Calculated properties

| Compound | Symmetry | Method | Atomisation energy per atom within the random phase approximation (RPA) [eV/atom] |
|---|---|---|---|
| nickeline (NiAs) | P63/mmc | the RPA on formation and cohesion (on r²SCAN's orbitals) | 3.80 |
| CNNbZr | P6_3mc, hexagonal | the RPA on formation and cohesion (on r²SCAN's orbitals) | 7.44 |
| Sn2S3 | R-3m | the RPA on formation and cohesion (on r²SCAN's orbitals) | 3.38 |
| intermetallic AuHgIn | R-3m, rhombohedral | the RPA on formation and cohesion (on r²SCAN's orbitals) | 2.15 |